cubic double perovskite Cs₂AgInBr₆, pressurized to 4.5 GPa by PBE => average volume per atom 30.9 Å³ per atom
ordered Ge₀.₇₅Si₀.₂₅ (P3̄m1), uniaxially strained by +1.6% along [0001] by PBE (remark: without LO-TO splitting) => maximum zone-center phonon frequency (no LO-TO splitting) 381 cm^-1
Zr₂Au₂In (P4/mbm) by BLYP => mean density of states in a window of roughly ±0.2 eV centred on E_F 0.727 states/eV per atom
W₆Mo (Fmmm), (010) plane strained biaxially by +1% by PBE => mean density of states in a window of roughly ±0.2 eV centred on E_F 0.498 states/eV per atom, elastic strain energy 5.083 meV atom⁻¹, mean biaxial stress (tension positive) 4.901 GPa
Cu₆AlGe (Pmm2) by PBEsol => average volume per atom 12.1 Å³ per atom
Sr₂SbF (P4/mmm) by RPBE => E_f -2.19 eV atom⁻¹
SnGe₃Si₂N₈ (Imm2), (001) plane strained biaxially by +1% by PBEsol => d_max from Si to its first coordination shell 1.983 Å, strain perpendicular to the (001) plane -0.958 %
Hf₂TiGeO₈ (P2/m) by SevenNet-0 (machine-learned potential) => E_f -2.93 eV atom⁻¹